Calculated properties

We ran PBEsol on TiGeSi (space group Fdd2) (+0.8% biaxial strain in the (001) plane) and found that its DOS within ~0.2 eV of E$_{F}$ is 0.370 states/eV per atom, its ΔE vs. the undeformed cell is 1.973 meV/atom and its average in-plane normal stress (+ tensile, − compressive) is 3.194 GPa.